Calculated properties

Formula	Space group	Functional	Result
ZnB₂GeO₆	R-3, no. 148	AM05	energy of formation -2.06 eV/atom
SnHg₃S₄ (tin mercury sulfide)	P-43m, no. 215	PET-MAD-S 1.6 (machine-learned potential)	volume 28.0 Å³/atom